DFT results

| Compound | Space group | Case | Theory | Remark | Result |
|---|---|---|---|---|---|
| ScSi | Cmcm | vacancies created by randomly removing Si atoms, 12% Si-site defects, equivalent to 6.2 in every 100 lattice sites, spins initialized ferromagnetically | GGA-PBEsol | from only two cells; relaxed without spin | typical distance from Si to the nearest Si 2.42 Å; typical distance from Si to the nearest Sc 2.72 Å; typical distance from Sc to the nearest Sc 3.28 Å |
| Zr2Si | I4/mcm | vacancies created by randomly removing Zr atoms, 9% Zr-site defects, equivalent to 6.2 in every 100 lattice sites, spins initialized ferromagnetically | GGA-PBEsol | from only one cell; not fully relaxed; relaxed without spin | typical distance from Si to the nearest Si 2.61 Å; typical distance from Si to the nearest Zr 2.75 Å; typical distance from Zr to the nearest Zr 2.93 Å |